PBEsol on r2SCAN geometries predicts that Co on Rh's site in Rh (Fm-3m) (remark: not checked against measurements) has a Co defect formation energy (reference: elemental bulk Co) of 0.34 eV.
HSE06 + transition-state theory with a kT/h prefactor gives an oxygen vacancy near the a-Al$_{2}$O$_{3}$/β-Ga$_{2}$O$_{3}$(-201) interface (1.1 Å into the amorphous Al2O3 from interface 1, total charge 0, reaction: the O vacancy + H2 → 2 H on its cations) (remark: one path at one site in one model; not checked against measurements) a log10(k$_{forward}$ [s⁻¹]), ZPE included, at 125 °C of 8.4, a log10(k$_{forward}$ [s⁻¹]), ZPE included, at 400 °C of 10.5, a log10 of the ZPE-corrected reverse rate constant in s⁻¹ at 125 °C of -19.1 and a log10 of the ZPE-corrected reverse rate constant in s⁻¹ at 400 °C of -5.8.